We ran r2SCAN with semicore states on an O atom (bonded to 1 In and 3 Zn at 2.01 to 2.06 Å) in InGaZnO4 (amorphous, quench rate = 270 K/ps) (quenched, defect-free, sample ID 5) (remark: such values missed their lab check; a learned potential made the glass; the sign means little, as η is near 1) and found that its ¹⁷O quadrupole coupling C_Q (eQV_zz/h) is 1.78 MHz.